First-principles data

Q: What does transition-state theory on r²SCAN+rVV10 with PBEsol's prefactor give for a single Fe atom adsorbed at an A-type, square-microfaceted step of Ru(0001) (remark: this method missed its lab check on barriers; the slab's magnetism may be an artefact)?
A: The periphery-diffusion hopping rate per path along the foot of the step at 25 °C is 72 s⁻¹, the periphery-diffusion hopping rate per path along the foot of the step at 100 °C is 11000 s⁻¹, the periphery-diffusion hopping rate per path along the foot of the step at 250 °C is 3.7e+06 s⁻¹ and the periphery-diffusion hopping rate per path along the foot of the step at 400 °C is 9.1e+07 s⁻¹.

Task: estimate the HISS result for the v$_\text{O}$–Sr$_\text{Hf}$ complex in monoclinic HfO$_2$ in P2$_1$/c, No. 14 (O site, CN = 3 (Hf), d$_{avg}$ = 2.08 Å, M = 0 μB (q = 0), 1 μB (q = -1)) (remark: the host also self-traps holes; such values missed their lab check).
Answer: vertical transition energy for radiative hole capture, initial charge state -1 3.60 eV and Franck-Condon photoionization energy for hole release from charge 0 6.46 eV

Q: What does r²SCAN+rVV10 give for the band of the Si-H stretch of SiH bonded to three Si (the higher in wavenumber of 2 such; one mode per cell) at the reacting site after the step SiH3CH3(g) → SiH3* + CH3* (at two bonded surface atoms (bare Si and bare Si)) on otherwise H-covered Si(110) (1.3 nm² cell) (remark: the product may have lower forms)?
A: The harmonic frequency is 2176 1/cm, the 0→1 transition wavenumber (Morse oscillator estimate) is 2097 1/cm and the harmonic frequency with H replaced by D is 1565 1/cm.

Q: What does RPBE//r²SCAN+rVV10 give for the reaction O-In(NMe2)2* + NH3 → O-In(NH2)(NMe2)* + HNMe2 (co-reactant's ligand exchange; following O-H* + In(NMe2)3 → O-In(NMe2)2* + HNMe2; the grafted In is bonded to one O and one OH of the surface) on (101)-oriented alpha-cristobalite SiO$_2$ with a silanol number of 4.9 OH/nm2 (all single silanols) (1.63 nm² supercell) (remark: r2SCAN+rVV10 missed its lab check on barriers; a barrierless path may exist; a higher saddle may lie on the way; a lower path may exist; the saddle covers only a later part of the step; the starting surface has a lower form)?
A: The energy barrier relative to the adsorbed reactants is 0.00 eV and the E(TS) − E(separated reactants) is -0.36 eV.